DFT results

With SOGGA11, we obtain for ZnCo$_2$Mn [No. 166] (remark: not the ground state; doubtful) a calculated band-gap energy of 0.00 eV. Calculations on NaGeBiTe$_3$ [No. 156] (uniaxial [0001] strain of -1%) with PET-OMat-S (machine-learned potential) yield a volume of 31.6 Å^3/atom. Calculations on PbCoGdSi$_2$ [No. 39] (pressurized to 2.5 GPa) with PET-OMat-S (machine-learned potential) yield a volume of 18.9 Å^3/atom. With HSE06, we obtain for Ga$_3$Al$_5$Rh$_6$ [No. 6] a calculated band-gap energy of 0.00 eV.